| Compound | Symmetry | Theory | Remark | Result |
|---|---|---|---|---|
| ordered Sr₀.₅Ca₀.₅As | P6̄2m, no. 189 | r2SCAN+rVV10 | - | lightness in the CIE L*a*b* color space 67; color coordinate a* -1; CIELAB b* (+ yellow, − blue) 4; C* value in CIELAB color space 4 |
| CaYMg₂ intermetallic | P4/mmm, no. 123 | r2SCAN meta-GGA | - | wavelength of the dip in reflectivity 600 nm; reflectance at the dip 49 % |
| Sr₂Pd₃AuZn₄ intermetallic | P4̄m2, no. 115 | r2SCAN meta-GGA | metallic, and in good metals electrons carry most of the heat | Pugh's ratio B/G 4.40; vl 3.62 km/s; transverse elastic wave velocity vt 1.51 km/s; vm 1.71 km/s; Debye temp. 187 K; amorphous limit of the lattice thermal conductivity 0.50 W/m·K |
| Fe₅(TeO₃)₆Cl₂ | P1, no. 1 | r2SCAN+U+rVV10 | - | Pugh's ratio B/G 1.64; vl 4.70 km/s; transverse elastic wave velocity vt 2.73 km/s; vm 3.03 km/s; Debye temp. 374 K; amorphous limit of the lattice thermal conductivity 0.97 W/m·K |